| crystal | symmetry | functional | surface formation energy [J/m²] |
|---|---|---|---|
| (001)-oriented Nb₁₅CoB₁₆ surface | Cmm2, #35 | r²SCAN | 3.0 |